orthorhombic InTaO4 (Cmmm) (+4.5% biaxial strain in the (001) plane) was studied in DFT (PBEsol), where its E_strain equals 44.41 meV per atom and its mean in-plane stress σ∥ (positive = tensile) equals 12.42 GPa.
Within MACE-MPA-0 (machine-learned potential), hexagonal Mn3Ge (P63/mmc) (-0.75% uniaxial strain along [0001]) is found to have an E_strain of 0.468 meV per atom and a uniaxial stress σ (positive in tension) of -1.707 GPa.
Within r2SCAN meta-GGA, trigonal La6Cu2SiGeSe14 (P3) (-1.2% uniaxial strain along [1-100]) is found to have an E_strain of 0.905 meV per atom and a uniaxial stress σ (positive in tension) of -0.953 GPa.
CsRb5Au2Br4 (C2/m) (-0.5% biaxial strain in the (001) plane) was studied in DFT (PBEsol), where its E_strain equals 0.096 meV per atom and its mean in-plane stress σ∥ (positive = tensile) equals -0.075 GPa.
tetragonal WMoPt4 (P4/mmm) (+2.4% uniaxial strain along [001]) was studied in DFT (PBEsol) (remark: doubtful), where its E_strain equals 8.548 meV per atom.
rhombohedral WS2 (+2.25% shear strain between [11-20] and [0001]) was studied in MACE-MPA-0+D3(BJ) (machine-learned potential), where its E_strain equals 0.259 meV per atom and its tangential stress equals 0.239 GPa.
monoclinic LaAlSeS (Pm) (+0.8% biaxial strain in the (001) plane) was studied in r2SCAN meta-GGA, where its E_strain equals 1.194 meV per atom and its mean in-plane stress σ∥ (positive = tensile) equals 0.976 GPa.
Within DFT-LDA, C (Fd-3m) (+1.5% shear strain between [110] and [001]) is found to have an E_strain of 2.282 meV per atom and a tangential stress of 8.788 GPa.